[derived from HSE06, and from the study of doping limits (r2SCAN+rVV10, against HSE06's band edges)] ordered Cd0.25Zn0.75Se in P-43m: energy difference between the n-type and p-type doping limits = 2.75 eV
[HSE06 with spin-orbit coupling] Cd2Zn2TeSe3 in C2: minimum direct gap minus fundamental gap from HSE06 with spin-orbit coupling = 0.00 eV, HSE06 energy gap without minus with spin-orbit interaction = 0.17 eV
[r2SCAN, against HSE06's band edges] Ga1 N1 O2 Zn2 in Cmc21, Ni interstitial (Ni_i): donor transition level below the conduction band minimum = 0.51 eV, ionization energy of the deepest defect level, measured from the nearer band edge = 1.05 eV
[r2SCAN] calcium ruthenium trioxide (CaRuO3) in Pnma: net magnetic moment μ = 0.4 μB per atom
[r2SCAN] Co4 Mg1 Ti3 in R-3m: ΔH_f = -0.3 eV per atom
[r2SCAN+rVV10] FeB-type zirconium monogermanide: elongation of the Wulff polyhedron = 1.12, Wulff shape flatness = 1.01, fraction of the Wulff shape covered by the predominant {hkl} family = 41 %, mean surface energy of the equilibrium morphology = 1.62 J/m^2, formation energy at a particle size of 5 nm = -0.657 eV per atom, ECS sphericity = 0.91
[r2SCAN] Ag1 Cu4 Y1 in F-43m: B_0 = 119 GPa
[r2SCAN] Al3 Hf4 in P6/mmm, (11-23) surface plane: workfunction = 3.9 eV
[a learned potential (on structures that it relaxed and DFT didn't)] hexagonal gadolinium indate, ion: H, by: interstitial, directions: 3: 3D migration barrier of interstitial H (machine-learning potential) = 1.071 eV
[r2SCAN+rVV10] CrSn15Te16 in Im-3m: maximum local magnetic moment = 3.94 μ_B, saturation magnetization = 0.05 T, absolute value of the spin polarization at E_F = 95 %, energy of the lowest non-ferromagnetic order relative to the ferromagnetic state = 7 meV per magnetic atom
[r2SCAN] Al4 Co3 in R-3m (remark: the magnetic order is undecided): maximum local magnetic moment = 0.42 μ_B, saturation magnetization = 0.14 T, absolute value of the spin polarization at E_F = 51 %, energy of the lowest non-ferromagnetic order relative to the ferromagnetic state = -1 meV per magnetic atom
[r2SCAN] K2Cu4S3 in C2/m, (100) surface: IP = 1.6 eV
[r2SCAN+rVV10] Bi3InTe6 in R3m: volume per atom = 34 Å³/atom
[r2SCAN+rVV10] Ag1 Ga1 Mg2 S4 in Pmn21, (120) surface plane: γ_surf = 0.7 J/m^2
[r2SCAN] Fe5Sn in C2/m: volume per atom = 13 Å³/atom
[r2SCAN+rVV10] La3Zn11 in Immm: modulus of elasticity in shear = 33 GPa, Young modulus = 87 GPa
[r2SCAN+rVV10] sodium orthoplumbate (Na4PbO4) in P-1: net magnetic moment μ = 0.0 μB per atom
[HSE06] TiTaSbO6 in P-1: theoretical min. direct gap = 3.78 eV, theoretical energy gap including spin-orbit interaction = 3.69 eV
[r2SCAN+U] Li4Ni3Sn5O16 in P1 (remark: the magnetic order is undecided): net magnetic moment μ = 0.1 μB per atom
[HSE06] La3Bi5O12 in I-43m: ΔH_f = -2.1 eV per atom
[r2SCAN] Li6 Nb2 O7 in P-1: volume per atom = 10 Å³/atom
[PBE0] Ca3 O12 Sn4 Sr1 in Pm: bandgap calculated with the PBE0 hybrid functional = 4.71 eV
[r2SCAN] Nb1 Ti2 Tl1 in Cmcm, (110) surface plane (remark: on (110), with the saddle 0.65 eV below the gas): dissociative adsorption barrier of gas-phase H2O (r2SCAN) = 0.00 eV
[r2SCAN+rVV10] EuZnSn3 in I4mm: ρ = 7.15 g/cm^3, cohesion energy = 3.20 eV per atom, electronic density of states at the Fermi level N(E_F) = 0.396 per eV per atom